Calculated properties

Ta2NbAl2, (100) film, film thickness ~14 Å, plane indexed on the ordered lattice by HSE06 → calculated electronic band gap 0.00 eV
EuAl2Ge2 [P-3m1], (11-20) surface, 8.4 Å film by HSE12 (remark: doubtful) → calculated electronic band gap 0.45 eV
InAu2SbBi2, (11-20) film, ca. 9 Å thick, in the ordered crystal's own setting, outermost In sites occupied by Sn by HSE06 → calculated electronic band gap 0.00 eV
Pb5STe4 [R-3m], (11-20) surface, 9.0 Å film by HSE06 → calculated electronic band gap 1.52 eV
MgNi4P2(11-20) slab [R-3m, rhombohedral], 9.4 Å thick by HSE06 → calculated electronic band gap 0.00 eV
Hf3Zr3CoIn2 [P-62m, hexagonal] by LDA → calculated electronic band gap 0.00 eV
TaRuCo2 [I4/mmm], (100) surface, 7.4 Å film by HISS → calculated electronic band gap 0.00 eV
BaLaNO [Pca21], (100) surface, 11.1 Å film by HISS → calculated electronic band gap 1.65 eV
lithium fluorosilicate [P321, trigonal] by PBEsol → calculated electronic band gap 8.31 eV
InAl4P4As [Imm2, orthorhombic] by HSEsol+SOC → calculated electronic band gap 1.82 eV
BaCaNi4Ge2 [P-6m2], (11-20) surface, 8.1 Å film by r2SCAN → calculated electronic band gap 0.00 eV
TiCo(100) slab [Pnma, orthorhombic], 13.0 Å thick by PBEsol → calculated electronic band gap 0.00 eV [measured: bulk TiCo (Pm-3m): band gap = 0 eV (a metal, no gap)]
CsRbAuP [Ama2, orthorhombic] by DD-RSH-CAM → calculated electronic band gap 1.88 eV
CsTl4I5(001) slab [Immm, orthorhombic], 12.5 Å thick by r2SCAN → calculated electronic band gap 3.00 eV
Ti4Rh5Al [P4/mmm], (101) surface, 11.5 Å film by HSE06 → calculated electronic band gap 0.00 eV
CsLiCdO2 [P-1], (010) surface, 22.5 Å film by BLYP+D3(BJ) → calculated electronic band gap 1.57 eV
GaAl4PAs4(010) slab [Cm, monoclinic], 6.0 Å thick by r2SCAN → calculated electronic band gap 0.61 eV
In3GaBP2As3 [C2, monoclinic] by Hartree-Fock → calculated electronic band gap 6.31 eV
ZrV3C4 [R-3m], (11-20) surface, 4.5 Å film by HSE06 → calculated electronic band gap 0.00 eV
Hf2MnRh [P4/mmm], (110) surface, 8.9 Å film by PBEsol+DMFT → calculated electronic band gap 0.00 eV
BaCu2Al, (10-10) film, about 7 Å thick (on the ordered crystal's own axes), with Co for the outermost Cu by HSE06 → calculated electronic band gap 0.00 eV
BaYTeSeH [Pmmm, orthorhombic] by DD-PBE0 → calculated electronic band gap 1.91 eV
body-centered tetragonal gallium(110) slab, 9.9 Å thick by r2SCAN → calculated electronic band gap 0.00 eV [measured: bulk Ga (phase not stated): band gap = 0 eV (a metal, no gap)]
AlYO3 [C2/m, monoclinic] by PBEsol → calculated electronic band gap 3.89 eV
hafnium disilicide(11-20) slab [P6222, hexagonal], 10.6 Å thick by HSE06 → calculated electronic band gap 0.00 eV [measured: bulk HfSi2 (Cmcm): band gap = 0 eV (metallic, no gap)]
Cs2ThI6(111) slab [Fm-3m, cubic], 13.7 Å thick by HSE06 → calculated electronic band gap 4.16 eV
Sc6Se2S3 [C2/m, monoclinic] by HSE06 → calculated electronic band gap 0.00 eV
KNaRu2O6 [C2/c, monoclinic] by HISS (remark: not the ground state) → calculated electronic band gap 3.22 eV
PdPt2NiGe2(11-20) slab [P3m1, trigonal], 6.0 Å thick by HISS → calculated electronic band gap 0.00 eV
BaPtZn3(100) slab [I4mm, tetragonal], 6.6 Å thick by PBEsol → calculated electronic band gap 0.00 eV
Ru2Ir2CuAl3(10-10) slab [R-3m, rhombohedral], 6.1 Å thick by SOGGA → calculated electronic band gap 0.00 eV
Mg2Ir3Sb(10-10) slab [P-3m1, trigonal], 7.7 Å thick by r2SCAN+SOC → calculated electronic band gap 0.00 eV